Calculated properties

Task: estimate the PET-OMat-S (machine-learned potential) result for Ni3Bi2Te2 (C2/m).
Answer: lowest optical phonon frequency at Γ (imaginary shown as negative) 54.76 cm^-1

Q: What does GGA-PBEsol give for Ni2AuAgSn4 (C2/m)?
A: The mean atomic volume is 19 Å³ per atom.